Simulation summary

formula, symmetry, theory, result
Rb2Cu2Si8O19, P2_1/m, r2SCAN, dE_g/dP 4.1 meV/GPa; calculated volume deformation potential of the band gap aV -0.14 eV; calculated volume deformation potential of the minimum direct band gap -0.18 eV; d ln M/d ln V -0.01; modulus of hydrostatic compression 32.9 GPa
Sr2AlSiP, P2_1/m, r2SCAN+rVV10, dE_g/dP -19.5 meV/GPa; calculated volume deformation potential of the band gap aV 0.75 eV; calculated volume deformation potential of the minimum direct band gap 2.13 eV; modulus of hydrostatic compression 38.6 GPa
SrP2, P21/c, r2SCAN, dE_g/dP -56.3 meV/GPa; calculated volume deformation potential of the band gap aV 2.34 eV; calculated volume deformation potential of the minimum direct band gap 2.39 eV; modulus of hydrostatic compression 41.6 GPa
La2ZnPdO6, R-3, r2SCAN, dE_g/dP 16.3 meV/GPa; calculated volume deformation potential of the band gap aV -2.74 eV; calculated volume deformation potential of the minimum direct band gap -2.74 eV; modulus of hydrostatic compression 168 GPa
C8H10CdK2N2, C2/c, r2SCAN+rVV10, dE_g/dP -170 meV/GPa; calculated volume deformation potential of the band gap aV 1.83 eV; calculated volume deformation potential of the minimum direct band gap 1.60 eV; modulus of hydrostatic compression 10.7 GPa
In(IO3)3, P63, r2SCAN, dE_g/dP -67.8 meV/GPa; calculated volume deformation potential of the band gap aV 1.66 eV; calculated volume deformation potential of the minimum direct band gap 1.43 eV; modulus of hydrostatic compression 24.4 GPa
In2WO6, P4_2/mnm, r2SCAN, dE_g/dP 14.7 meV/GPa; calculated volume deformation potential of the band gap aV -2.84 eV; calculated volume deformation potential of the minimum direct band gap -2.84 eV; modulus of hydrostatic compression 194 GPa
C14H18F6N2O2, P-1, r2SCAN+rVV10, dE_g/dP -72.4 meV/GPa; calculated volume deformation potential of the band gap aV 0.97 eV; calculated volume deformation potential of the minimum direct band gap 0.93 eV; modulus of hydrostatic compression 13.5 GPa
Sc3(SeO3)4F, P6_3, r2SCAN, dE_g/dP 18.6 meV/GPa; calculated volume deformation potential of the band gap aV -1.05 eV; modulus of hydrostatic compression 56.3 GPa
yttrium(III) selenide, Fddd, r2SCAN+rVV10, dE_g/dP -78.7 meV/GPa; calculated volume deformation potential of the band gap aV 3.60 eV; calculated volume deformation potential of the minimum direct band gap 3.85 eV; modulus of hydrostatic compression 45.7 GPa
BaCaMgSb2, Cmc21, r2SCAN+rVV10, dE_g/dP -80.8 meV/GPa; calculated volume deformation potential of the band gap aV 2.97 eV; calculated volume deformation potential of the minimum direct band gap 2.70 eV; modulus of hydrostatic compression 36.8 GPa
Na2Li3CoO4, Pnnm, r2SCAN+U, dE_g/dP 1.9 meV/GPa; calculated volume deformation potential of the band gap aV -0.14 eV; calculated volume deformation potential of the minimum direct band gap -0.15 eV; d ln M/d ln V 0.03; modulus of hydrostatic compression 75.8 GPa
BaMgB2O5, C2, r2SCAN, dE_g/dP 94.1 meV/GPa; calculated volume deformation potential of the band gap aV -4.94 eV; calculated volume deformation potential of the minimum direct band gap -5.44 eV; modulus of hydrostatic compression 52.5 GPa
CaCuO(AsO4), P2_12_12_1, r2SCAN, dE_g/dP 10.9 meV/GPa; calculated volume deformation potential of the band gap aV -0.62 eV; calculated volume deformation potential of the minimum direct band gap -1.25 eV; modulus of hydrostatic compression 56.8 GPa
C8H7N5O2, P-1, r2SCAN+rVV10, dE_g/dP -133 meV/GPa; calculated volume deformation potential of the band gap aV 1.51 eV; calculated volume deformation potential of the minimum direct band gap 1.35 eV; modulus of hydrostatic compression 11.3 GPa
C8H18BBr2NO2, P-1, r2SCAN+rVV10, dE_g/dP -70.7 meV/GPa; calculated volume deformation potential of the band gap aV 0.66 eV; calculated volume deformation potential of the minimum direct band gap 0.60 eV; modulus of hydrostatic compression 9.3 GPa
Ba4Te3S, P2/c, r2SCAN+rVV10, dE_g/dP -58.8 meV/GPa; calculated volume deformation potential of the band gap aV 2.06 eV; calculated volume deformation potential of the minimum direct band gap 2.06 eV; modulus of hydrostatic compression 35.0 GPa
C22H26CdN8O6, P-1, r2SCAN+rVV10, dE_g/dP -132 meV/GPa; calculated volume deformation potential of the band gap aV 2.33 eV; calculated volume deformation potential of the minimum direct band gap 2.41 eV; modulus of hydrostatic compression 17.6 GPa
Ca3YAs3, P2_13, r2SCAN, dE_g/dP -27.7 meV/GPa; calculated volume deformation potential of the band gap aV 1.51 eV; calculated volume deformation potential of the minimum direct band gap 2.04 eV; modulus of hydrostatic compression 54.6 GPa
ZnFe4F12, C2/m, r2SCAN+U, dE_g/dP -31.7 meV/GPa; calculated volume deformation potential of the band gap aV 2.07 eV; calculated volume deformation potential of the minimum direct band gap 2.02 eV; d ln M/d ln V 0.06; modulus of hydrostatic compression 65.3 GPa
bismuth scandate, Pnma, r2SCAN, dE_g/dP -27.0 meV/GPa; calculated volume deformation potential of the band gap aV 2.59 eV; calculated volume deformation potential of the minimum direct band gap 2.31 eV; modulus of hydrostatic compression 95.6 GPa
C13H13F3O2, P-1, r2SCAN+rVV10, dE_g/dP -43.3 meV/GPa; calculated volume deformation potential of the band gap aV 0.52 eV; calculated volume deformation potential of the minimum direct band gap 0.52 eV; modulus of hydrostatic compression 12.0 GPa
AgIn2F7, R-3m, r2SCAN, dE_g/dP -34.4 meV/GPa; calculated volume deformation potential of the band gap aV 3.18 eV; calculated volume deformation potential of the minimum direct band gap 3.17 eV; modulus of hydrostatic compression 92.4 GPa
Sr5MnN5, C2/m, r2SCAN, dE_g/dP 7.3 meV/GPa; calculated volume deformation potential of the band gap aV -0.34 eV; calculated volume deformation potential of the minimum direct band gap -0.56 eV; d ln M/d ln V 1.47; modulus of hydrostatic compression 47.0 GPa